Calculated properties

LaRh3B2 in P6/mmm, (10-11) surface by PET-MAD → MLIP molecular adsorption energy of N$_2$ (MLIP-relaxed structures) -1.19 eV, E$_{ads}$(dissociated N$_2$, adjacent fragments, MLIP//MLIP) -2.56 eV
LaMgGa in P-62m, (11-21) facet by PET-MAD → MLIP molecular adsorption energy of N$_2$ (MLIP-relaxed structures) -1.67 eV
LaCuPb in P6$_3$mc, (10-12) facet by PET-MAD → MLIP molecular adsorption energy of N$_2$ (MLIP-relaxed structures) -1.03 eV
HoTcSi in Pnma, (1 0 1) facet by PET-MAD → MLIP molecular adsorption energy of N$_2$ (MLIP-relaxed structures) -1.61 eV
ZrMoRu$_2$P$_2$ in P2$_1$/m, (1 0 1) facet by PET-MAD → MLIP molecular adsorption energy of N$_2$ (MLIP-relaxed structures) -1.29 eV
LaMn$_2$Si$_2$ in I4/mmm, (0 0 1) facet by PET-MAD → MLIP molecular adsorption energy of N$_2$ (MLIP-relaxed structures) -0.86 eV
TaRuAs in Pnma, (210) surface by PET-MAD → MLIP molecular adsorption energy of N$_2$ (MLIP-relaxed structures) -0.60 eV
ZrTcP in P-62m, (11-21) facet by PET-MAD → MLIP molecular adsorption energy of N$_2$ (MLIP-relaxed structures) -1.17 eV
B2 TiRu in Pm-3m, (110) surface by PET-MAD → MLIP molecular adsorption energy of N$_2$ (MLIP-relaxed structures) -1.52 eV
Zr$_2$RuPtAs$_2$ in P2$_1$/m, (0 0 1) facet by PET-MAD → MLIP molecular adsorption energy of N$_2$ (MLIP-relaxed structures) -0.75 eV
ThRu2As2 in I4/mmm, (001) surface by PET-MAD → MLIP molecular adsorption energy of N$_2$ (MLIP-relaxed structures) -0.94 eV
CsCl-type HfOs, (1 1 0) facet by PET-MAD → MLIP molecular adsorption energy of N$_2$ (MLIP-relaxed structures) -1.30 eV